Computed values

When monoclinic Nb6V4CrFe (C2/m) is calculated with GGA-PBEsol, the mean density of states in a window of roughly ±0.4 eV centred on E_F is 1.231 states/eV per atom, the G_H is 29.94 GPa, the Young's modulus (Voigt–Reuss–Hill average) is 85.53 GPa, the highest Γ-point phonon frequency of the simulation cell is 271.6 cm-1, the mixing energy relative to Nb3V2Cr and Nb3V2Fe in the Cmmm structure is -2.428 meV per atom and the Poisson's ratio (Voigt–Reuss–Hill average) is 0.428.
When hexagonal FrScS2 (P6_3/mmc) (fixed FrScSe2 cell) is calculated with AM05+SOC, the calculated smallest valence-to-conduction band gap at the same k-point is 1.677 eV.
We ran r²SCAN on tetragonal CsRb2KS2 (P-4m2) and found that its lowest optical phonon frequency at Γ (imaginary shown as negative) is 46.87 cm-1, its mean high-frequency relative permittivity is 3.055, its long-wavelength index of refraction (isotropic average) is 1.748 and its double refraction (n_e − n_o) is 0.003.
Experiment gives unstrained CsBiS2 (β, CsSbS2 type, P21/c) a band gap of 1.43 eV. When CsBiS2 (R3m) (on the lattice of TlBiS2) is calculated with evGW0@r²SCAN, the calculated VBM–CBM gap is 1.9 eV.
We ran HSE on tetragonal Pb3Ga2O6 (I4/mmm) (remark: without LO-TO splitting) and found that its ω_max(Γ) is 590 cm-1.
We ran HSE on orthorhombic Y2B3C (Imm2) and found that its calculated VBM–CBM gap is 0.0 eV.
When orthorhombic TiTe (titanium(II) telluride) (Pnma) is calculated with HSE, the mean density of states in a window of roughly ±0.4 eV centred on E_F is 0.362 states/eV per atom and the highest Γ-point phonon frequency of the simulation cell is 273.3 cm-1.
When monoclinic VAsP (C2/m) is calculated with r²SCAN, the ΔH_f is -0.5 eV atom⁻¹.
When hexagonal AgCu (P6_3/mmc) is calculated with GGA-PBEsol, the ΔH_f is 0.4 eV atom⁻¹.
We ran GGA-PBEsol on trigonal RbMgSbCl6 (P312) (remark: without LO-TO splitting) and found that its ω_max(Γ) is 294 cm-1.
When monoclinic K2Zn2STe2 (C2/m) is calculated with r²SCAN+D4 (remark: doubtful: it includes the strain energy of another functional's geometry), the ΔH_f is -1.0 eV atom⁻¹.
We ran HISS+SOC on cubic PdSnTe (F-43m) and found that its atomic volume is 24 A^3/atom.
We ran DFT-LDA on Na2H2S (C2/c) and found that its ΔH_f is -0.7 eV atom⁻¹.
We ran HSE on rhombohedral RbK2YI6 (R-3) and found that its calculated VBM–CBM gap is 4.6 eV.
We ran HLE16 on monoclinic Al2Se3 (aluminium selenide) (Cc) ((001) biaxial strain, ε = +1%) and found that its mean high-frequency relative permittivity is 4.683 and its long-wavelength index of refraction (isotropic average) is 2.164.
When Hf3S2Se2Te2 (P3m1) (-1.5% biaxial strain in the (0001) plane) is calculated with rVV10, the calculated VBM–CBM gap is 0.0 eV.
When NaAlS2 (P-4m2) is calculated with r²SCANh, the calculated smallest valence-to-conduction band gap at the same k-point is 3.883 eV.
We ran r²SCAN+rVV10 on rhombohedral AlTe (aluminium monotelluride) (R-3m) (+1.5% (0001) biaxial strain, out-of-plane dimension fixed) and found that its calculated VBM–CBM gap is 1.2 eV.
When cubic Sc3ZnO (Pm-3m) is calculated with MS2, the mean density of states in a window of roughly ±0.4 eV centred on E_F is 0.447 states/eV per atom.
When Hg3GeO4 (P1) is calculated with DFT-LDA, the lowest optical phonon frequency at Γ (imaginary shown as negative) is 47.98 cm-1.
When monoclinic CuHg2GaTe3S (Cm) ((001) biaxial strain, ε = +1.2%) is calculated with GGA-PBEsol, the lowest optical phonon frequency at Γ (imaginary shown as negative) is 34.44 cm-1.
We ran v2-sregTM on orthorhombic CdPb3Te4 (Pmm2) (fixed CdHg3Te4 cell) and found that its calculated VBM–CBM gap is 0.0 eV.
We ran HSE on Na2SnSTe2 (P3m1) (remark: doubtful) and found that its mean density of states in a window of roughly ±0.2 eV centred on E_F is 0.485 states/eV per atom.
We ran GGA-PBEsol on cubic Mg6ZrTe8 (Fm-3m) (remark: doubtful: the gap is so narrow that the bands may be inverted) and found that its conduction-band effective mass is 0.21 m_e.
We ran TASK on cubic K2RuZnC6N6 (Fm-3m) and found that its hole effective mass (harmonic mean over directions) is 2.025 m_e.
When cubic Ba2SrMoO6 (Fm-3m) is calculated with HSE, the ρ is 5.822 g/cm3, the mean nearest-neighbour distance is 2.181 Å, the a is 8.583 Å and the mean distance d_avg of the 6 nearest atoms from the Sr site is 2.386 Å.
We ran r²SCAN on Mn2GeSe4 (I-42m) (remark: doubtful: it relaxed to a cell whose proportions differ from the given one's by over 8%; without LO-TO splitting) and found that its ω_max(Γ) is 272 cm-1.
When KNa2ZnH5 (Immm) (-1% biaxial strain in the (001) plane) is calculated with WC, the strain energy is 0.587 meV per atom and the mean in-plane stress (negative in compression) is -0.737 GPa.
When trigonal In3AlAs4 (P3m1) is calculated with HSE, the calculated smallest valence-to-conduction band gap at the same k-point is 0.819 eV.
We ran GGA-PBEsol on trigonal SnGeSi (P-3m1) ([11-20], [1-100] shear strain component = +1.8%) and found that its lowest optical phonon frequency at Γ (imaginary shown as negative) is 39.12 cm-1.
We ran GGA-PBEsol on Hf3Ni6Zn2Ga (Immm) and found that its bulk modulus B is 174 GPa.
In experiments on WTe2 (1T', 6-layer polytype), the band gap is 0.06 eV (quantum spin Hall monolayer on bilayer graphene/6H-SiC, ARPES). We ran GW (G0W0@HSE06) on 2H-WTe2 (P63/mmc) and found that its calculated VBM–CBM gap is 1.3 eV.